Computed values

Formula	Space group	Case	Theory	Remark	Result
β-Ga2O3	C2/m	C on the O site paired with Mg on the Ga site	PBE0	the host may rearrange around C_O–Mg_Ga(+3)	pair binding energy (positive if bound) for C_O⁴⁺ + Mg_Ga¹⁻ ⇌ (C_O-Mg_Ga)³⁺ 1.04 eV
monoclinic HfO2	P21/c	Y on Hf's site next to interstitial F	DFT-HSE06	the host may rearrange around Y_Hf–F_i(-1); Y_Hf–F_i can rearrange into a lower defect	spin magnetic moment in the -1 charge state 1 μ_B
cubic Y2SrO4	Fd-3m	H interstitial	DFT-HSE06	-	E(1+/1-) - E_VBM 3.77 eV; E_CBM - E(1+/1-) 1.51 eV
tetragonal V5Ge3	I4/mcm	dilute-limit As incorporation	DFT-r2SCAN	it replaces Ge	ΔH_sol at saturation 0.04 eV; change in volume on solute incorporation -0.6 Å³ per solute atom
zinc-blende InP	-	diffusion of interstitial Co, 1+ charge state, unpaired electrons: 2	RPA+ on r2SCAN's orbitals	The search reached its limit of time before it had tried every likely hop, so a lower path is likelier than usual	migration energy Em for 3D transport 0.45 eV
orthorhombic Ti3Ba4O10	Fmm2	H interstitial	DD-RSH-CAM	-	E(1+/1-) - E_VBM 3.97 eV; E_CBM - E(1+/1-) 1.00 eV
tetragonal AlCr2 (110) surface	I4/mmm	outermost layer AlCr2, subsurface AlCr2	DFT-r2SCAN	-	vacuum work function 4.8 eV
Na2Pd(NO3)4	P21/c	(001) surface, ending in half a plane of O over O, N, O, half a plane of O and Na	DFT-r2SCAN	-	E − E_VBM of occupied surface states 0.27 eV; directionally averaged tensile surface stress 0.0 N/m
trirutile Fe2TeO6 (100) surface	-	outermost layer 3 O, subsurface Fe2Te	r2SCAN+U	-	displacement of surface oxygen atoms away from the middle of the slab 0.09 Å
tetragonal ordered Cu2Cd0.5Zn0.5SnS4 (001) surface	P-42m	outermost layer half a plane of Cu, subsurface 2 S and ZnSn, from the bulk band edges	DFT-HSE06	-	valence band maximum below the vacuum level 5.5 eV
trigonal ordered AgIn0.5Ga0.5O2	P-3m1	N on the O site, site 2d at 1/3 2/3 0.42, in equilibrium with the phases into which the crystal would decompose	r2SCAN with HSE06 band edges	further charges may be stable	formation energy (EF = Eg/2) 4.81 eV
rhombohedral HfSr4O6 (11-20) surface	R-3c	outermost layer 2 Sr, subsurface 2 O, from the bulk band edges	DFT-r2SCAN	-	electron affinity -0.2 eV
takedaite (Ca3B2O6)	-	Ge on the B site	r2SCAN with HSE06 band edges	further charges may be stable	ZPL energy for electron capture by the 0 charge state 3.55 eV; Franck–Condon relaxation energy on electron trapping by the 0 charge state 1.34 eV; average phonon energy for electron capture in charge state 0 76 meV; lower-bound Huang-Rhys factor for capture of an electron by the defect with charge 0 17.7; classical nonradiative multiphonon (NMP) barrier for electron capture in charge state 0 0.91 eV; vertical emission energy for radiative electron capture by the 0 state 2.21 eV
FeAl3	P42/mnm	(111) surface, ending in half a plane of Al over Al	DFT-r2SCAN	-	vacuum work function 4.2 eV
orthorhombic Rb6Si10O23	Amm2	-	DFT-r2SCAN	-	convex hull distance ΔE_hull 0.0 meV atom⁻¹; cohesive energy 5.82 eV atom⁻¹; volumetric mass density 3.14 g/cm3
orthorhombic C3H10N2TeZn (001) surface	Pbcm	outermost layer H, subsurface H and N	r2SCAN+rVV10	-	directionally averaged tensile surface stress 0.1 N/m